Calculated properties

tetragonal MoSi₂ [I4/mmm, #139], off-center N on the Si site by RPBE + defect scattering theory (remark: not checked against measurements; only the initial slope, as a whole at.% may add far less; may not be converged with the cell's size) -> Tr(Δρ0)/(3c) (c → 0) 20.9 μΩ cm per at.%
tetragonal ordered Ge₀.₂₅Si₀.₇₅ [P4̄m2, #115], vanadium-on-Si substitution, ordered alloy, 2g site coordinated by 2 Si and 2 Ge, mean distance 2.38 Å by HSE06 (remark: less sure for a partly filled d or f shell; this method missed its lab check) -> (0/−) defect level above the top of the valence band 0.09 eV, (0/−) defect level below the bottom of the conduction band 0.84 eV
vacancy on the Zr sublattice at the Si-terminated (010) surface of CrB-type ZrSi, most stable bulk-truncated termination by RPBE + transition-state theory with r2SCAN vibrations (remark: the same calculation in r2SCAN missed its lab check on pure metals' adatoms) -> base-10 logarithm of the defect diffusion coefficient (cm²/s) parallel to [001] at 300 °C -23.7, log10 surface mass diffusivity δD [cm³/s], stoichiometric crystal, [001] direction, 100 °C -68.6, log10 surface mass diffusivity δD [cm³/s], stoichiometric crystal, [001] direction, 300 °C -47.3, log10 surface mass diffusivity δD [cm³/s], stoichiometric crystal, [001] direction, 400 °C -41.5
monoclinic ZrO₂, N(O)–V(O) center, charge 0, spin 1/2, on the O site with 4 Zr at a mean 2.21 Å and the O site with 3 Zr at a mean 2.09 Å, about C1 symmetry, nucleus: O with 4 Zr at 2.17 to 2.29 Å, 6.12 Å from the atom with the most spin by r2SCAN on HSE06 geometries -> ¹⁷O NQCC -0.87 MHz, integrated spin magnetization in the atom's Voronoi volume 0.008 electrons
freestanding (1̄01)-oriented monoclinic Hf₀.₅Zr₀.₅O₂ (P21/c) thin film with a thickness of 3 cation layers, clean surfaces, Hf and Zr occupying alternate lattice planes by HSE06 on r2SCAN+rVV10 geometries (remark: not checked against measurements; the film left that phase as it relaxed, and what it became depends on the search) -> slab energy in excess of the bulk crystal divided by the total area of both surfaces 1.224 J/m2, energy with respect to the bulk monoclinic (P21/c) phase 892.1 meV per cation, absolute vacuum-level difference between the two surfaces 0.01 eV
amorphous InGaZnO4 of low density (5.24 g/cm³), O atom (bonded to 1 In, 1 Ga and 2 Zn at 1.94 to 2.16 Å), defect-free, quenched sample 1 by LAK on r2SCAN geometries (remark: such values missed their lab check; a learned potential made the glass; the sign means little, as η is near 1) -> ¹⁷O QCC (C_Q) 2.61 MHz
gas-phase dissociative electron attachment e⁻ + MoCpF → MoF⁻ + Cp by ωB97M-V//ωB97X-D3(BJ) (remark: not checked against measurements; a ground state's spin is unsure) -> Eth (thermochemical, 0 K) 3.14 eV
β-Si₃N₄, Si(N), charge +2, spin 1/2, on the N site with 3 Si at a mean 1.73 Å, about C1 symmetry, nucleus: Si with 1 N at 1.88 Å and 3 Si at 2.21 to 2.33 Å, part of the defect and with the most spin by HSE06 (remark: the isotropic part lacks core polarization) -> isotropic part of the ²⁹Si hyperfine tensor 20.2 MHz, anisotropic ²⁹Si hyperfine constant b (A∥ = a + 2b) -59.0 MHz
isolated Li⁰–Y⁰ atom pair, lowest-energy electronic solution found, classical scattering integral over the repulsive part of the pair potential, energy as ECM by scalar-relativistic MP2 (remark: not checked against measurements; less sure, as one determinant describes the pair poorly) -> cross section for momentum transfer at an energy of 100 eV 2.10 Å², cross section for momentum transfer at an energy of 300 eV 1.04 Å², cross section for momentum transfer at an energy of 1000 eV 0.429 Å², cross section for momentum transfer at an energy of 3000 eV 0.156 Å²
tetragonal ZrO₂ (P42/nmc) whose cation sites are 3.12% La and 3.12% Gd and whose O sites are 1.56% vacant for charge compensation, stress-free, Zr₃₀LaGdO₆₃ SQS supercell, one configuration by HSE06 on r2SCAN+rVV10 geometries (remark: the same calculation in r2SCAN+rVV10 missed its lab check) -> energy relative to the polar orthorhombic Pca2_1 phase 3.3 meV per formula unit
aqueous [Ce(C2HO4)(H2O)7]²⁺, capped square antiprismatic, doublet, ligand bound by 2 carboxyl O, protonated at carboxyl O; ligand, in any protonation state: oxalate by ωB97M-V/SMD//B3LYP-D4 with 12 explicit outer waters -> sum of IAO charges on the outer-shell water molecules 0.52 e
SiH₃ adlayer on the Ru/Si-terminated RuSi(110) surface (CsCl structure), 0.97 nm² of surface per periodic cell by optB88-vdW//rev-vdW-DF2 (remark: not checked against measurements) -> adlayer formation energy per adsorbate at 1.0/nm², with gaseous SiH₄ and H₂ as reference states -1.20 eV, adlayer formation energy per adsorbate at 2.1/nm², with gaseous SiH₄ and H₂ as reference states -1.20 eV, adlayer formation energy per adsorbate at 3.1/nm², with gaseous SiH₄ and H₂ as reference states -1.19 eV, adlayer formation energy per adsorbate at 4.1/nm², with gaseous SiH₄ and H₂ as reference states -1.20 eV, adlayer formation energy per adsorbate at 5.1/nm², with gaseous SiH₄ and H₂ as reference states -1.05 eV, adlayer formation energy per adsorbate at 6.2/nm², with gaseous SiH₄ and H₂ as reference states -0.96 eV
clean Mo(110), reaction MoCl5 → MoCl5* (between the inhibitors) at a full inhibitor layer of pivalic acid (bound by tBuCOOH → C5H9O* + O* + ½ H2; 2.6 per nm²), cell footprint 1.54 nm² by rev-vdW-DF2//r2SCAN+rVV10 (remark: not checked against measurements; the top may be a constrained point on the way into the layer) -> TS energy relative to separated reactants -0.35 eV
α-Al₂O₃ (0001) (hydroxylated, bridging OH: 15.3 nm⁻²), P atom (in Cl2P; bonded to 2 Cl, and to O of the surface) of reacted PCl3 (split into Cl2P (on O) and HCl (with H from the slab, with no bond to the surface)), coverage 0.73 × 10¹⁴ cm⁻² by r2SCAN on r2SCAN+rVV10 geometries (remark: other products may be lower) -> Bader atomic charge q(P) in the electronic ground state 1.78 e, final-state Bader charge of P, including the core-hole charge 1.49 e, Bader electron gain ΔN of the adsorbate in response to core ionization (overestimates the transferred charge) 0.46
EtOH adsorbed on dried amorphous SiO2, with strained, exposed Si and 1.4 free OH per nm², non-dissociative adsorption, θ = 0.69 nm⁻² by RPBE-D3//r2SCAN+rVV10 (remark: the same calculation in r2SCAN+rVV10 missed its lab check; one small patch, and a learned potential made the glass; the surface is metastable, as it has a lower form) -> energy of adsorption, negative when adsorption is favorable -1.20 eV
hexagonal TaB₂ [P6/mmm, #191], Hᵢ, lowest-energy site, H coordinated by 2 B and 3 Ta by r2SCAN (remark: the real crystal is probably full of vacancies, unlike this ideal one) -> shortest hydrogen-boron distance 1.78 Å, shortest hydrogen-tantalum distance 1.82 Å, separation of the hydrogen atom from the closest ideal H-neighboring boron lattice site 1.65 Å